Computed values

Task: estimate the vdW-DF-cx result for Al1 Sn1 Ta1 in #74.
Answer: mean density of states in a window of roughly ±0.4 eV centred on EF 0.451 states/eV per atom

Task: estimate the PET-OMat-S (machine-learned potential) result for Pd2 Pt1 Sc1 in #123 (at 15 GPa).
Answer: mean atomic volume 14.9 A^3/atom

Task: estimate the DFT (PBEsol) result for Ag1 Ba1 O2 in #63 (at the lattice parameters of BaRhO2).
Answer: mean density of states in a window of roughly ±0.2 eV centred on EF 0.632 states/eV per atom

Task: estimate the MACE-MPA-0 (machine-learned potential) result for Ag1 Ge2 Pd1 Y1 in #119.
Answer: elastic modulus C44 33.26 GPa, Poisson's ratio (Voigt–Reuss–Hill average) 0.347, polycrystalline longitudinal elastic wave velocity vl 4.174 km/s, polycrystalline shear wave velocity 2.020 km/s and θD from the mean sound velocity 252.8 K

Task: estimate the DFT (PBEsol) result for C2 N1 Ti3 in #164 (+2.4% uniaxial strain parallel to [1-100]).
Answer: calculated energy band gap 0.00 eV

Task: estimate the PET-MAD-S 1.6+D3(BJ) (machine-learned potential) result for Cl1 H6 I1 O2 in #160 (biaxially strained by -3% in the (0001) plane) (remark: without LO-TO splitting).
Answer: highest optical phonon frequency at Γ 3010 cm-1

Q: What does PET-MAD-S 1.6 (machine-learned potential) give for Al3 Cu1 Nb1 Ta1 in #160 (remark: without LO-TO splitting)?
A: The highest optical phonon frequency at Γ is 543 cm-1.

Q: What does r2SCAN meta-GGA give for Rb1 Se2 Ta1 in #187?
A: The density is 7.410 g cm⁻³, the average nearest-neighbor distance is 2.808 Å, the lattice parameter a is 3.623 Å, the unit cell dimension c is 8.365 Å and the mean bond length between the Rb site and its 6 nearest neighbours is 3.318 Å.

Task: estimate the MACE-MPA-0 (machine-learned potential) result for O8 Si1 Sn6 in #216 (at 10 GPa) (remark: without LO-TO splitting).
Answer: highest optical phonon frequency at Γ 866 cm-1

Q: What does r2SCAN meta-GGA give for F1 H4 K5 in #166 (+1.2% [0001]/[11-20] shear strain) (remark: without LO-TO splitting)?
A: The highest optical phonon frequency at Γ is 811 cm-1.

Task: estimate the HSE06 hybrid DFT result for Au1 Ir1 S2 in #166 (-1% uniaxial strain parallel to [0001]).
Answer: avg. transverse strain εT 0.376 %

Task: estimate the BLYP+U result for aluminum vanadate in #216 (biaxially strained by +1% in the (001) plane) (remark: without LO-TO splitting).
Answer: highest optical phonon frequency at Γ 991 cm-1